Calculated properties

Task: estimate the r2SCAN-L result for Al$_{4}$CuNi [P$\bar{3}$m1].
Answer: average DOS within approximately ±0.4 eV of the Fermi level 0.382 states/eV per atom

Q: What does BLYP give for a neutral aluminum-on-bismuth antisite in BiAlO4 [Cmmm] (calculated in a cell of 24 atoms)?
A: The computed largest energy gap near the Fermi level is 2.727 eV and the computed electronic gap between occupied and empty levels is 0.000 eV.

Q: What does hybrid DFT (HSE06) give for Zn incorporated on the Tl sublattice (Zn$_{Tl}$) (next to 3 F and 3 O) in Tl$_{3}$TeO$_{3}$F$_{3}$ [R3] (1 in every 9 substituted) (remark: doubtful)?
A: The computed largest energy gap near the Fermi level is 1.427 eV.

Q: What does TASK give for Au$_{3}$Li$_{2}$NaC$_{6}$ [R32]?
A: The hole effective mass (harmonic mean over directions) is 0.915 m0.

Q: What does DFT (r2SCAN) give for Zr substituting for Hf in Hf2C [Fd-3m] (1 in 32)?
A: The computed electronic gap between occupied and empty levels is 0.000 eV.

Task: estimate the DFT (PBEsol) result for Ti substituting for Sc (next to 1 As, 3 P and 2 S) in Sc6As2P3S [P-1] (1 in 18).
Answer: average DOS within approximately ±0.4 eV of the Fermi level 0.259 states/eV per atom

Q: What does HISS give for LaYRu2Zn [Cm]?
A: The average DOS within approximately ±0.4 eV of the Fermi level is 0.419 states/eV per atom.

Q: What does DFT (r2SCAN) give for BaMnPF [P4/nmm]?
A: The average DOS within approximately ±0.4 eV of the Fermi level is 0.277 states/eV per atom and the maximum local spin moment is 4.310 Bohr magnetons.